According to HSE, Ca on Sn's site in rutile SnO2 [P42/mnm] (charge -1, spin 1/2, about Cs symmetry, nucleus: Sn with 6 O at 1.96 to 2.14 Å, 2.14 Å from the atom with the most spin) (remark: the isotropic part lacks core polarization) has a Fermi contact term of the ¹¹⁹Sn hyperfine interaction of 111 MHz and an anisotropic part (A∥ − a)/2 of the ¹¹⁹Sn hyperfine interaction of 5.63 MHz.